Computed values

Compound; System; Method; Remark; Result
a-HfO2 slab with 6.7 surface OH per nm²; "(cyclopentadienyl)tris(dimethylamido)hafnium adsorbed on a full inhibitor layer of trimethoxy(phenyl)silane (bound by SiPh(OMe)3 + H* → SiC8H11O2* + CH4O; 2.5 per nm²), less one molecule per cell,, supercell area of 1.19 nm²"; transition-state theory on optB88-vdW//r²SCAN+rVV10; "not checked against measurements; one patch of a glass that a learned potential made; the reference layer relaxed to a lower form; with estimated vibrations"; "kB T² d ln k_des/dT for molecular desorption at 250 °C 1.27 eV; log10 of the first-order rate constant for molecular desorption in s⁻¹ at 150 °C 3.9; log10 of the first-order rate constant for molecular desorption in s⁻¹ at 250 °C 6.8; log10 of the first-order rate constant for molecular desorption in s⁻¹ at 350 °C 8.8"
clean Ru(0001); "bis(ethylcyclopentadienyl)ruthenium adsorbed on a full inhibitor layer of butyl(dimethylamino)dimethylsilane (bound by SiMe2(nBu)(NMe2) → SiC8H20N* + ½ H2; 1.9 per nm²), supercell area of 1.57 nm²"; transition-state theory on r²SCAN+rVV10; "not checked against measurements; with estimated vibrations"; "kB T² d ln k_des/dT for molecular desorption at 250 °C 0.68 eV; log10 of the attempt frequency for molecular desorption in s⁻¹ at 250 °C 18.2; log10 of the first-order rate constant for molecular desorption in s⁻¹ at 150 °C 10.1; log10 of the first-order rate constant for molecular desorption in s⁻¹ at 250 °C 11.7; log10 of the first-order rate constant for molecular desorption in s⁻¹ at 350 °C 12.7"
clean TiN(100); "(ethylcyclopentadienyl)(pyrrolyl)ruthenium adsorbed on a full inhibitor layer of acetylacetone (enol) (bound by Hacac → C5H7O2* + ½ H2; 3.4 per nm²), less one molecule per cell,, supercell area of 1.78 nm²"; transition-state theory on optB88-vdW//r²SCAN+rVV10; "not checked against measurements; with estimated vibrations"; "kB T² d ln k_des/dT for molecular desorption at 250 °C 0.72 eV; log10 of the first-order rate constant for molecular desorption in s⁻¹ at 150 °C 9.3; log10 of the first-order rate constant for molecular desorption in s⁻¹ at 250 °C 11.0; log10 of the first-order rate constant for molecular desorption in s⁻¹ at 350 °C 12.1"